According to DFT (PBEsol), a Cl_O center (site 1 of 2) in Mg₂ZnO₃ [Immm, #71] (site fraction 1/15) has a ΔE_sub of 5.39 eV. According to DFT (r2SCAN), Bi substituting for Te (site 1 of 3) in Cd5Hg2SeTe6 [Imm2] (1 in 12) has a ΔE_sub of 1.88 eV. According to DFT (PBE), an Al_Si center (site 4 of 9) in ordered Ge₀.₄₃₇₅Si₀.₅₆₂₅ [P3m1, #156] (site fraction 1/27) has a ΔE_sub of 0.30 eV. At the MACE-MPA-0 (machine-learned potential) level, a Sr_K center in tetragonal perovskite KNbO₃ (site fraction 1/8) shows a ΔE_sub of -2.73 eV. At the PET-OMat-S (machine-learned potential) level, a Li_Ga center in Be₄ReGa [F4̄3m, #216] (site fraction 1/8) shows a ΔE_sub of 0.54 eV. According to DFT (PBEsol), a Sr_Na center in NaScO₂ [R3̄m, #166] (+4.5% biaxial strain in the (0001) plane, 1/7 doping) has a ΔE_sub of 0.07 eV. At the PET-OMat-S (machine-learned potential) level, Ga substituting for Cd in Cd2TeSe [P-4m2] (1 in 16) shows a ΔE_sub of 0.50 eV. According to MACE-MPA-0 (machine-learned potential), Al substituting for Cd in CdSnAs2 [R-3m] (1 in 7) has a ΔE_sub of -0.49 eV.